{"formula": "SrRhAl9", "sg": "#194", "xc": "r2SCAN", "ρλ along the worst axis [×10⁻¹⁶ Ω m²]": 19.5}
{"formula": "Ta2VPt", "sg": "Ama2", "xc": "r2SCAN", "C44 [GPa]": 161, "C55 [GPa]": 86.0, "C66 [GPa]": 86.2}
{"formula": "BaAg2AuIn", "sg": "#44", "xc": "r2SCAN", "K0 [GPa]": 57}
{"formula": "Ca6N2Se3", "sg": "R-3c", "xc": "r2SCAN", "average volume per atom [Å³/atom]": 21.8}
{"formula": "NbRhGe", "sg": "F-43m", "xc": "r2SCAN", "bulk-to-shear modulus ratio": 2.46, "compressional wave velocity [km/s]": 5.86, "transverse speed of sound [km/s]": 3.01, "average elastic wave velocity vm [km/s]": 3.37, "Debye temperature (ΘD) [K]": 387, "minimum lattice thermal conductivity [W/(m K)]": 0.98}
{"formula": "LiBiPd2O4", "sg": "P4/nmm", "xc": "r2SCAN", "Bader volume averaged over Li sites [Å^3]": 2.9, "Bader volume averaged over Bi sites [Å^3]": 19.5, "Bader volume averaged over Pd sites [Å^3]": 16.3, "Bader volume averaged over O sites [Å^3]": 12.3}
{"formula": "cobalt pentlandite (Co9S8)", "xc": "r2SCAN", "remark": "metallic, and in good metals electrons carry most of the heat", "bulk-to-shear modulus ratio": 1.61, "compressional wave velocity [km/s]": 6.11, "transverse speed of sound [km/s]": 3.56, "average elastic wave velocity vm [km/s]": 3.95, "Debye temperature (ΘD) [K]": 494, "minimum lattice thermal conductivity [W/(m K)]": 1.3}
{"formula": "YHfAg4", "sg": "#123", "xc": "r2SCAN", "K0 [GPa]": 104}
{"formula": "IrPdCuGa", "sg": "#216", "xc": "r2SCAN", "real part of the dielectric constant at a wavelength of 633 nm": -2.1, "imaginary part of the dielectric function at 633 nm": 18}
{"formula": "Sc6Ru7Al16", "sg": "#225", "xc": "r2SCAN", "real part of the dielectric constant at a wavelength of 633 nm": -3.3, "imaginary part of the dielectric function at 633 nm": 13}
{"formula": "C4H8ClCuOS", "sg": "#14", "xc": "r2SCAN+rVV10", "K0 [GPa]": 17}
{"formula": "RbBiH2F8", "sg": "#2", "xc": "r2SCAN+rVV10", "n(Rb 4p) per atom summed over filled states": 6.0, "centroid of the occupied Rb 4p PDOS (E_VBM = 0) [eV]": -6.18, "n(Bi 6s) per atom summed over filled states": 0.9, "centroid of the occupied Bi 6s PDOS (E_VBM = 0) [eV]": -7.62, "n(Bi 6p) per atom summed over filled states": 0.8, "centroid of the occupied Bi 6p PDOS (E_VBM = 0) [eV]": -3.09}